Pt diffusion along the coincidence interface of Cu(111) with β-Si3N4(0001) (matched at 9:1 surface cells, rotated by 0°, Si3N4 strained by -0.3% and -0.3%) was studied in DFT-r2SCAN (remark: this method missed its lab check; an idealized interface; may depend on the cell's width), where its E_m of the Pt interstitial/interstitialcy along [-101] equals 2.55 eV and its E_m of the Pt interstitial/interstitialcy along [1-21] equals 2.55 eV.